Simulation summary

Mo1 N8 Sc4 W1 (space group F222, no. 22) was studied in DFT-HSE06, where its density equals 5.295 g/cm³, its mean distance to the nearest neighbour equals 1.925 Å, its lattice constant a equals 6.247 Å, its lattice constant b equals 9.966 Å, its lattice constant c equals 11.52 Å and its mean distance from W to its 4 nearest neighbours equals 1.847 Å.
Within DFT-HSE06, Ba2 Ge1 N4 Si1 (space group I-4, no. 82) is found to have a density of 5.986 g/cm³, a mean distance to the nearest neighbour of 2.024 Å, a lattice constant a of 5.654 Å, a lattice constant c of 7.486 Å and a mean distance from the Ba site to its 4 nearest neighbours of 2.773 Å.
Within DFT-HSE06, Hg1 Mg3 Se2 Te2 (space group R3m, no. 160) is found to have a density of 4.693 g/cm³, a mean distance to the nearest neighbour of 2.662 Å, a lattice constant a of 4.420 Å, a lattice constant c of 43.08 Å and a mean distance from the Hg site to its 4 nearest neighbours of 2.791 Å.
In experiments on Sb2S3 (stibnite, Pnma), the density is 4.63 g/cm³ (specific gravity of mineral). Within rVV10, Sb2S3 (space group Pmn21) is found to have a density of 3.772 g/cm³, a mean distance to the nearest neighbour of 2.527 Å, a lattice constant a of 12.46 Å, a lattice constant b of 5.634 Å, a lattice constant c of 4.258 Å and a mean distance from the Sb site to its 3 nearest neighbours of 2.542 Å.